* RaAu2I6 (I4/mmm): DFT-HSE06 D(E) averaged from about 0.2 eV below to about 0.2 eV above EF 0.295 states/eV per atom
* La2Ag3AuSi4 (C222), pressurized to 4.5 GPa: DFT-PBEsol D(E) averaged from about 0.2 eV below to about 0.2 eV above EF 0.241 states/eV per atom
* TiMoRu2 (Cmcm), at the lattice parameters of TiTaRu2: DFT-r2SCAN D(E) averaged from about 0.2 eV below to about 0.2 eV above EF 0.906 states/eV per atom
* TaRuRhAl (I-4m2): DFT-HSE06 D(E) averaged from about 0.2 eV below to about 0.2 eV above EF 0.218 states/eV per atom, avg. Fermi velocity vF 7.568 10⁵ m/s
* In2Te (C2/m): DFT-PBEsol D(E) averaged from about 0.2 eV below to about 0.2 eV above EF 0.411 states/eV per atom
* Bi2Te3-type In2Te3 (R-3m), -2.4% uniaxial strain along [0001]: r2SCAN-L D(E) averaged from about 0.2 eV below to about 0.2 eV above EF 0.236 states/eV per atom
* Ca2PtSn (P4/mmm): r2SCAN+SOC (remark: doubtful) D(E) averaged from about 0.2 eV below to about 0.2 eV above EF 0.337 states/eV per atom, avg. Fermi velocity vF 8.188 10⁵ m/s
* VPt2Se4Te2 (C2/m): r2SCAN+rVV10 D(E) averaged from about 0.2 eV below to about 0.2 eV above EF 0.311 states/eV per atom, spin polarization near the Fermi level 33.22 %, modulus of rigidity (Hill average) 22.30 GPa, VRH Young's modulus 57.77 GPa, largest single-site spin moment (m_max) 1.772 Bohr magnetons, Poisson's ratio from the Hill-averaged bulk and shear moduli 0.295